Computed values

Task: estimate the r2SCAN result for rhombohedral Hf5Ga2Ge3 (#166).
Answer: D_calc 10.27 g cm⁻³, mean nearest-neighbour distance 2.693 Å, lattice parameter a 3.730 Å, lattice parameter c 50.32 Å and average nearest-neighbor distance at the 6-coordinate Ge site 2.668 Å

Task: estimate the mBEEF result for tetragonal MgCo2Ge (#123).
Answer: magnetization M 0.12 μB/atom